Computed values

With PBEsol, we obtain for ordered Hf0.75Ti0.25Ge (Cmmm) an E_f of -0.6 eV per atom.
Calculations on scandium monotelluride (P63/mmc) with SCAN (remark: doubtful: the average over energy may be far from the value at the Fermi level itself, and can even change the other way) yield a N(E) within ~0.2 eV of EF of 0.599 states/eV per atom.